Simulation summary

According to HISS, the complex formed by substitutional phosphorus on the carbon site and substitutional arsenic on the silicon site in 4H-carborundum (P63mc) (on the hexagonal site of C and the quasi-cubic site of Si, net spin 1 μB at charge +1 and 0 μB at charge 0) (remark: one charge is never the lowest (negative U); the same atoms are lower as another defect; from an extrapolated curve; such barriers missed their lab check, and real ones can be far lower) has a classical capture barrier from the configuration-coordinate curves (electron capture at charge +1) of 0.01 eV.
At the r2SCAN level, Fe on Ga's site next to In on Ga's site in wurtzite GaN (P63mc) (net spin 4 μB at charge +1 and 5 μB at charge 0) (remark: such barriers missed their lab check, and real ones can be far lower) shows a classical capture barrier from the configuration-coordinate curves (electron capture at charge +1) of 1.37 eV and a classical capture barrier from the configuration-coordinate curves (hole capture at charge 0) of 0.05 eV.
According to HISS, substitutional rhodium on the gallium site in beta-gallium sesquioxide (on the Ga site with 6 O neighbours at a mean 2.00 Å, net spin 1 μB at charge +1 and 0 μB at charge 0) (remark: such barriers missed their lab check, and real ones can be far lower) has a classical capture barrier from the configuration-coordinate curves (electron capture at charge +1) of 2.11 eV and a Marcus capture barrier (electron capture at charge +1) of 2.20 eV.
At the HISS level, the complex formed by an aluminum vacancy and substitutional scandium on the aluminum site in aluminium nitride (net spin 1 μB at charge -2 and 0 μB at charge -3, in a metastable form at charge -2) (remark: from an extrapolated curve; such barriers missed their lab check, and real ones can be far lower) shows a classical capture barrier from the configuration-coordinate curves (hole capture at charge -3) of 1.88 eV.